## t-phase Hf0.5Zr0.5O2 (space group P42/nmc) with 6.25 cation% Ti, film constrained in plane to the (001) net of the polar phase, biaxially strained by 0%, own lowest-energy orientation, alloy modeled by one Hf15Zr15Ti2O64 SQS
DFT-r2SCAN results
remark: not checked against measurements
shortest axis of the pseudocubic unit cell: 5.031 Å
middle pseudocubic lattice parameter: 5.083 Å
longest pseudocubic lattice parameter: 5.265 Å

## In-doped monoclinic HfO2 (P21/c) with In on 6.25% of cation sites and charge-compensating vacancies on 1.56% of O sites, film constrained in plane to the (111) net of the polar phase, biaxially strained by +2%, own lowest-energy orientation, alloy modeled by one Hf30In2O63 SQS
r2SCAN+rVV10 results
remark: not checked against measurements
shortest axis of the pseudocubic unit cell: 4.945 Å
middle pseudocubic lattice parameter: 5.111 Å
longest pseudocubic lattice parameter: 5.298 Å

## monoclinic P21/c ZrO2 co-doped with Y (9.38%) and V (9.38%) on the cation sublattice, relaxed lattice parameters and positions (zero stress), one Zr26Y3V3O64 SQS, no configurational averaging
DFT-r2SCAN results
remark: not checked against measurements
shortest axis of the pseudocubic unit cell: 5.150 Å
middle pseudocubic lattice parameter: 5.182 Å
longest pseudocubic lattice parameter: 5.394 Å

## polar orthorhombic HfO2 (space group Pca2₁), polar-phase (111) in-plane lattice, ε∥ = 0%, this phase in its lowest-energy epitaxial orientation
DFT-r2SCAN results
remark: not checked against measurements
shortest axis of the pseudocubic unit cell: 5.030 Å
middle pseudocubic lattice parameter: 5.059 Å
longest pseudocubic lattice parameter: 5.247 Å

## Ca-doped monoclinic HfO2 (P21/c) with Ca on 6.25% of cation sites and charge-compensating vacancies on 3.12% of O sites, film constrained in plane to the (111) net of the polar phase, biaxially strained by +2%, own lowest-energy orientation, alloy modeled by one Hf30Ca2O62 SQS
DFT (LDA) results
remark: not checked against measurements
shortest axis of the pseudocubic unit cell: 4.920 Å
middle pseudocubic lattice parameter: 5.072 Å
longest pseudocubic lattice parameter: 5.259 Å

## Zn-doped monoclinic ZrO2 (P21/c) with Zn on 3.12% of cation sites and charge-compensating vacancies on 1.56% of O sites, film constrained in plane to the (001) net of the polar phase, biaxially strained by 0%, own lowest-energy orientation, alloy modeled by one Zr31ZnO63 SQS
DFT-PBEsol results
remark: not checked against measurements
shortest axis of the pseudocubic unit cell: 5.049 Å
middle pseudocubic lattice parameter: 5.251 Å
longest pseudocubic lattice parameter: 5.287 Å

## antipolar orthorhombic (Pbca) ZrO2 with Y on 6.25% of the cation sites and Nb on 6.25% of the cation sites, stress-free, one quasi-random Zr28Y2Nb2O64 cell
r2SCAN+rVV10 results
remark: not checked against measurements
shortest axis of the pseudocubic unit cell: 5.040 Å
middle pseudocubic lattice parameter: 5.092 Å
longest pseudocubic lattice parameter: 5.262 Å

## monoclinic (P21/c) HfO2 with Ti on 3.12% of the cation sites, stress-free, one quasi-random Hf31TiO64 cell
DFT-PBEsol results
remark: not checked against measurements
shortest axis of the pseudocubic unit cell: 5.089 Å
middle pseudocubic lattice parameter: 5.167 Å
longest pseudocubic lattice parameter: 5.266 Å

## antipolar orthorhombic (Pbca) HfO2 with Zn on 9.38% of the cation sites and compensating vacancies on 4.69% of the O sites, stress-free, one quasi-random Hf29Zn3O61 cell
DFT (LDA) results
remark: not checked against measurements
shortest axis of the pseudocubic unit cell: 4.963 Å
middle pseudocubic lattice parameter: 5.021 Å
longest pseudocubic lattice parameter: 5.124 Å

## t-ZrO2:Mn (P42/nmc) with 6.25% Mn on the cation sublattice and 3.12% charge-compensating V_O on the O sublattice, relaxed lattice parameters and positions (zero stress), one Zr30Mn2O62 SQS, no configurational averaging
DFT-HSE06 results
remark: not checked against measurements
shortest axis of the pseudocubic unit cell: 5.082 Å
middle pseudocubic lattice parameter: 5.083 Å
longest pseudocubic lattice parameter: 5.172 Å

## antipolar orthorhombic (Pbca) Hf0.5Zr0.5O2 with Ga on 12.5% of the cation sites and compensating vacancies on 3.12% of the O sites, stress-free, one quasi-random Hf14Zr14Ga4O62 cell
r2SCAN+rVV10 results
remark: not checked against measurements
shortest axis of the pseudocubic unit cell: 4.997 Å
middle pseudocubic lattice parameter: 5.048 Å
longest pseudocubic lattice parameter: 5.195 Å

## t-phase (P42/nmc) HfO2 with 12.5% Ce substitution on the cation sublattice in a clustered, adjacent-site configuration, unstrained Hf28Ce4O64 supercell
DFT-HSE06 results
remark: not checked against measurements; the tetragonal cell is distorted, and is tetragonal only on average
shortest axis of the pseudocubic unit cell: 5.109 Å
middle pseudocubic lattice parameter: 5.139 Å
longest pseudocubic lattice parameter: 5.248 Å

## P21/c HfO2 with 6.25% of the cations replaced by Ti, film constrained in plane to the (111) net of the polar phase, biaxially strained by +1%, own lowest-energy orientation, alloy modeled by one Hf30Ti2O64 SQS
r2SCAN+rVV10 results
remark: not checked against measurements; the monoclinic phase is strongly distorted
shortest axis of the pseudocubic unit cell: 5.040 Å
middle pseudocubic lattice parameter: 5.156 Å
longest pseudocubic lattice parameter: 5.406 Å

## t-Hf0.5Zr0.5O2:La (P42/nmc) with 6.25% La on the cation sublattice and 1.56% charge-compensating V_O on the O sublattice, film constrained in plane to the (111) net of the polar phase, biaxially strained by -1%, own lowest-energy orientation, alloy modeled by one Hf15Zr15La2O63 SQS
DFT (LDA) results
remark: not checked against measurements; the tetragonal cell is distorted, and is tetragonal only on average
shortest axis of the pseudocubic unit cell: 5.055 Å
middle pseudocubic lattice parameter: 5.064 Å
longest pseudocubic lattice parameter: 5.136 Å

## monoclinic P21/c Hf0.5Zr0.5O2 co-doped with In (12.5%) and Ta (12.5%) on the cation sublattice, relaxed lattice parameters and positions (zero stress), one Hf12Zr12In4Ta4O64 SQS, no configurational averaging
DFT (LDA) results
remark: not checked against measurements
shortest axis of the pseudocubic unit cell: 5.056 Å
middle pseudocubic lattice parameter: 5.155 Å
longest pseudocubic lattice parameter: 5.216 Å

## ZrO2 in the antipolar Pbca structure, dual-substituted on the cation sublattice with 3.12% In and 3.12% Ta, relaxed lattice parameters and positions (zero stress), one Zr30InTaO64 SQS, no configurational averaging
DFT (LDA) results
remark: not checked against measurements
shortest axis of the pseudocubic unit cell: 4.983 Å
middle pseudocubic lattice parameter: 5.030 Å
longest pseudocubic lattice parameter: 5.208 Å

## t-Hf0.5Zr0.5O2:Al (P42/nmc) with 12.5% Al on the cation sublattice and 3.12% charge-compensating V_O on the O sublattice, film constrained in plane to the (111) net of the polar phase, biaxially strained by 0%, own lowest-energy orientation, alloy modeled by one Hf14Zr14Al4O62 SQS
r2SCAN+rVV10 results
remark: not checked against measurements; the tetragonal cell is distorted, and is tetragonal only on average
shortest axis of the pseudocubic unit cell: 5.024 Å
middle pseudocubic lattice parameter: 5.061 Å
longest pseudocubic lattice parameter: 5.167 Å

## HfO2:N in the monoclinic P21/c phase, N on 3.12% of the anion sublattice, compensating V_O on 1.56% of sites, Hf32O61N2 cell, energetically most favorable orientation of this phase when held to the polar phase's (111) plane at 0% equibiaxial strain
DFT-r2SCAN results
remark: not checked against measurements; the monoclinic phase is strongly distorted
shortest axis of the pseudocubic unit cell: 5.066 Å
middle pseudocubic lattice parameter: 5.174 Å
longest pseudocubic lattice parameter: 5.399 Å

## Hf0.5Zr0.5O2 + 6.25 at.% Y (cation basis), orthorhombic Pbca, antipolar, with 1.56% of O sites empty to balance the dopant charge, film constrained in plane to the (001) net of the polar phase, biaxially strained by -1%, own lowest-energy orientation, alloy modeled by one Hf15Zr15Y2O63 SQS
DFT-r2SCAN results
remark: not checked against measurements
shortest axis of the pseudocubic unit cell: 5.016 Å
middle pseudocubic lattice parameter: 5.131 Å
longest pseudocubic lattice parameter: 5.225 Å

## tetragonal (P42/nmc) Hf0.5Zr0.5O2 with Mg on 3.12% of the cation sites and compensating vacancies on 1.56% of the O sites, clamped to the polar phase's (111) plane at 0% biaxial strain, in its own lowest orientation, one quasi-random Zr16Hf15MgO63 cell
DFT-PBEsol results
remark: not checked against measurements
shortest axis of the pseudocubic unit cell: 5.055 Å
middle pseudocubic lattice parameter: 5.059 Å
longest pseudocubic lattice parameter: 5.168 Å

## t-Hf0.5Zr0.5O2:Be (P42/nmc) with 3.12% Be on the cation sublattice and 1.56% charge-compensating V_O on the O sublattice, film constrained in plane to the (111) net of the polar phase, biaxially strained by -2%, own lowest-energy orientation, alloy modeled by one Zr16Hf15BeO63 SQS
r2SCAN+rVV10 results
remark: not checked against measurements; the tetragonal cell is distorted, and is tetragonal only on average
shortest axis of the pseudocubic unit cell: 5.070 Å
middle pseudocubic lattice parameter: 5.083 Å
longest pseudocubic lattice parameter: 5.191 Å

## monoclinic (P21/c) HfO2 with Ce on 6.25% of the cation sites, clamped to the polar phase's (001) plane at -1% biaxial strain, in its own lowest orientation, one quasi-random Hf30Ce2O64 cell
DFT-PBEsol results
remark: not checked against measurements
shortest axis of the pseudocubic unit cell: 4.995 Å
middle pseudocubic lattice parameter: 5.195 Å
longest pseudocubic lattice parameter: 5.329 Å

## monoclinic ZrO2, space group P21/c, polar-phase (001) in-plane lattice, ε∥ = +1%, this phase in its lowest-energy epitaxial orientation
r2SCAN+rVV10 results
remark: not checked against measurements
shortest axis of the pseudocubic unit cell: 5.111 Å
middle pseudocubic lattice parameter: 5.239 Å
longest pseudocubic lattice parameter: 5.323 Å

## t-ZrO2:Yb (P42/nmc) with 6.25% Yb on the cation sublattice and 1.56% charge-compensating V_O on the O sublattice, relaxed lattice parameters and positions (zero stress), one Zr30Yb2O63 SQS, no configurational averaging
DFT-HSE06 results
remark: not checked against measurements
shortest axis of the pseudocubic unit cell: 5.088 Å
middle pseudocubic lattice parameter: 5.092 Å
longest pseudocubic lattice parameter: 5.178 Å